Simulation summary

r2SCAN+D3(BJ) predicts that GeH3BrClF [Pnma] (remark: without LO-TO splitting) has a highest Γ-point phonon frequency of 2239 1/cm.

PBEsol gives Mo5Ti2 [C2/m] (remark: without LO-TO splitting) a highest Γ-point phonon frequency of 286 1/cm.

PET-OMAD-S (machine-learned potential) predicts that AgPd2Sr2 [P4/mbm] (remark: without LO-TO splitting) has a highest Γ-point phonon frequency of 166 1/cm.

MACE-MPA-0 (machine-learned potential) predicts that In8As7Sb [I-42m] (remark: without LO-TO splitting) has a highest Γ-point phonon frequency of 210 1/cm.

SevenNet-0+D3(BJ) (machine-learned potential) predicts that HfGeO4 [Cmmm] (remark: without LO-TO splitting) has a highest Γ-point phonon frequency of 785 1/cm.

BEEF-vdW predicts that PbAgTeF [P4/nmm] (remark: without LO-TO splitting) has a highest Γ-point phonon frequency of 213 1/cm.

MACE-MPA-0 (machine-learned potential) predicts that RuBiK2O6 [Fm-3m] (remark: without LO-TO splitting) has a highest Γ-point phonon frequency of 618 1/cm.

MACE-MPA-0 (machine-learned potential) gives Ca2BiNbO6 [C2/m] (remark: without LO-TO splitting) a highest Γ-point phonon frequency of 691 1/cm.

MACE-MPA-0 (machine-learned potential) predicts that Ni6Fe5Si [C2/m] (remark: without LO-TO splitting) has a highest Γ-point phonon frequency of 286 1/cm.

PBEsol gives GaIr4La2Si3 [P-4m2] (remark: without LO-TO splitting) a highest Γ-point phonon frequency of 430 1/cm.

r2SCAN predicts that Si2GeSn [Pmm2] (+4.5% biaxial strain in the (001) plane, other dimensions held) (remark: without LO-TO splitting) has a highest Γ-point phonon frequency of 393 1/cm.

MACE-MPA-0 (machine-learned potential) predicts that ZnGaFe [Pmmm] (remark: without LO-TO splitting) has a highest Γ-point phonon frequency of 283 1/cm.

PET-MAD-S 1.6+D3(BJ) (machine-learned potential) gives C14H4Cl6N4 [P-1] (remark: without LO-TO splitting) a highest Γ-point phonon frequency of 3200 1/cm.

MACE-MPA-0 (machine-learned potential) gives AlGa4As5 [I-4] (+0.5% biaxial strain in the (001) plane) (remark: without LO-TO splitting) a highest Γ-point phonon frequency of 323 1/cm.

PBEsol gives Hf3Ru3GeSi2 [P-62m] (remark: without LO-TO splitting) a highest Γ-point phonon frequency of 381 1/cm.

PBEsol gives La2Pd2O7 [Fd-3m] (remark: without LO-TO splitting) a highest Γ-point phonon frequency of 564 1/cm.

PET-OMat-S (machine-learned potential) gives Ni6CoSb [P4/mmm] (remark: without LO-TO splitting) a highest Γ-point phonon frequency of 266 1/cm.

PBEsol gives SnCoCuAg [Pmmm] (+1.5% shear strain between [010] and [100]) (remark: without LO-TO splitting) a highest Γ-point phonon frequency of 220 1/cm.

PET-OMAD-S (machine-learned potential) gives ZnSnSeTe [Cc] (remark: without LO-TO splitting) a highest Γ-point phonon frequency of 203 1/cm.

PBEsol predicts that Hf3Sn [Pm-3n] (remark: without LO-TO splitting) has a highest Γ-point phonon frequency of 208 1/cm.

PBEsol gives BaYAlO4 [I4mm] (remark: without LO-TO splitting) a highest Γ-point phonon frequency of 732 1/cm.

SevenNet-l3i5 (machine-learned potential) gives La4AlSbSe2 [P2/m] (remark: without LO-TO splitting) a highest Γ-point phonon frequency of 196 1/cm.

PBEsol predicts that ZrGe2O6 [P-31m] (remark: without LO-TO splitting) has a highest Γ-point phonon frequency of 744 1/cm.

PBEsol predicts that AgPd4La [F-43m] (remark: without LO-TO splitting) has a highest Γ-point phonon frequency of 279 1/cm.

r2SCAN+D3(BJ) gives C3S8 [P-1] (remark: without LO-TO splitting) a highest Γ-point phonon frequency of 1440 1/cm.

PET-MAD-S 1.6 (machine-learned potential) gives NbTi3SiC2 [Cmcm] (remark: without LO-TO splitting) a highest Γ-point phonon frequency of 662 1/cm.

r2SCAN gives Zn2PdK2Cl8 [C2/m] (remark: doubtful: it relaxed to a cell whose proportions differ from the given one's by over 8%; without LO-TO splitting) a highest Γ-point phonon frequency of 388 1/cm.

PET-OMAD-S (machine-learned potential) predicts that Cu4P3Te4 [P-1] (remark: without LO-TO splitting) has a highest Γ-point phonon frequency of 470 1/cm.

PET-OMat-S (machine-learned potential) gives Pd4Fe3 [C2/m] (remark: without LO-TO splitting) a highest Γ-point phonon frequency of 224 1/cm.

MACE-MPA-0 (machine-learned potential) gives Zn2SnMgO4 [P2/m] (remark: without LO-TO splitting) a highest Γ-point phonon frequency of 472 1/cm.

PET-MAD-S 1.6 (machine-learned potential) predicts that Ag3Au4Zr2 [C2/m] (remark: without LO-TO splitting) has a highest Γ-point phonon frequency of 171 1/cm.

PBEsol gives GaZr3C [Pm-3m] (remark: without LO-TO splitting) a highest Γ-point phonon frequency of 618 1/cm.